Compound; Space group; Theory; Result
YScAg2; P4/mmm; r2SCAN meta-GGA; "shortest Sc–Ag distance 3.05 angstrom; shortest Y–Ag distance 3.05 angstrom"
ScPd2Si3; C2/m; r2SCAN meta-GGA; "shortest Pd–Si distance 2.33 angstrom; shortest Sc–Pd distance 2.96 angstrom"
Sr2Ca6Mn7TiO24; P1; r2SCAN+U; "shortest Mn–O distance 1.86 angstrom; shortest Ti–O distance 1.93 angstrom; shortest Ca–O distance 2.33 angstrom; shortest Sr–O distance 2.43 angstrom"
ScZrAg2; P4mm; r2SCAN meta-GGA; "nearest-neighbour Ag–Ag distance 2.88 angstrom; shortest Sc–Ag distance 2.91 angstrom; shortest Zr–Ag distance 2.94 angstrom"